DFT results

According to DD-RSH-CAM, the point defect Pm_Cu in BaCuFS (No. 129) (remark: 4f levels left out) has a (-/2-) CTL above the VBM of 3.26 eV and a (-/2-) CTL below the CBM of 0.48 eV. According to PBE0, C on O's site next to C on O's site in monoclinic HfO2 (P21/c) (remark: C_O–C_O(+8) may not be converged; C_O–C_O(+6) may not be converged; the host may rearrange around C_O–C_O(+8); a level of C_O–C_O may be missing) has a (8+/6+) CTL above the VBM of 0.72 eV. According to r2SCAN+rVV10 with HSE06 band edges, the point defect F_S in As2SSe2 (No. 12) has a (+/-) CTL above the VBM of 0.74 eV and a (+/-) CTL below the CBM of 0.37 eV. According to r2SCAN with HSE06 band edges, the point defect H_i in AsRuSe (No. 4) has a (+/0) CTL above the VBM of 1.64 eV and a (+/0) CTL below the CBM of 0.05 eV. According to r2SCAN with HSE06 band edges, Al on Zn's site in Zn5SeS4 (I-4m2) (site 4e at 0 0 0.4) has a (+/0) CTL above the VBM of 3.01 eV and a (+/0) CTL below the CBM of 0.03 eV. At the hybrid DFT (HSE06) level, the point defect Lu_i in LuO2Rb (No. 166) shows a (3+/+) CTL above the VBM of 3.31 eV and a (3+/+) CTL below the CBM of 1.71 eV. At the DD-RSH-CAM level, interstitial H in SrCa8As6 (R-3) shows a (+/-) CTL above the VBM of 1.05 eV and a (+/-) CTL below the CBM of 1.28 eV. According to r2SCAN with HSE06 band edges, S on P's site in CaAgP (P-62m) (site 2d at 1/3 2/3 0.5) has a (+/0) CTL above the VBM of 0.15 eV and a (+/0) CTL below the CBM of 0.01 eV. At the r2SCAN+rVV10 with HSE06 band edges level, the point defect F_Se in bulk Janus 3R-MoSSe shows a (+/0) CTL above the VBM of 0.66 eV, a (+/0) CTL below the CBM of 0.71 eV, a (0/-) CTL above the VBM of 1.17 eV and a (0/-) CTL below the CBM of 0.20 eV. According to r2SCAN with HSE06 band edges, the point defect Fe_Mg in CrMgO4 (No. 63) (remark: further charges may be stable) has a (2+/+) CTL above the VBM of 0.11 eV, a (2+/+) CTL below the CBM of 3.67 eV, a (+/0) CTL above the VBM of 2.44 eV and a (+/0) CTL below the CBM of 1.35 eV. At the hybrid DFT (HSE06) level, the (C_O–Mg_Ga) defect complex in beta-Ga2O3 (No. 12) (remark: the host may rearrange around C_O–Mg_Ga(+3)) shows a (3+/2+) CTL above the VBM of 2.37 eV and a (3+/2+) CTL below the CBM of 1.81 eV. According to hybrid DFT (HSE06), the point defect F_S in spinel AgIn5S8 (site 16e at 0.87 0.87 0.87) has a (+/0) CTL above the VBM of 0.94 eV and a (+/0) CTL below the CBM of 0.01 eV. According to hybrid DFT (HSE06), the point defect Zn_i in wurtzite-derived N4WZn3 (remark: further charges may be stable) has a (2+/0) CTL above the VBM of 2.78 eV and a (2+/0) CTL below the CBM of 1.06 eV. According to r2SCAN with HSE06 band edges, the point defect V_Au in Au2O11Se4 (No. 15) (site 4c at 0.25 0.25 0) (remark: further charges may be stable) has a (2-/3-) CTL above the VBM of 2.34 eV and a (2-/3-) CTL below the CBM of 0.64 eV. According to hybrid DFT (HSE06), the point defect Te_i in BiTe2Tl (No. 166) has a (2+/0) CTL above the VBM of 0.00 eV and a (2+/0) CTL below the CBM of 0.66 eV. At the DFT (r2SCAN) level, the (C_Si–V_Si) defect complex in beta-N4Si3 (No. 176) (remark: the host may rearrange around C_Si–v_Si(-1); the host may rearrange around C_Si–v_Si(-2); C_Si–v_Si can rearrange into a lower defect) shows a (-/2-) CTL above the VBM of 1.70 eV.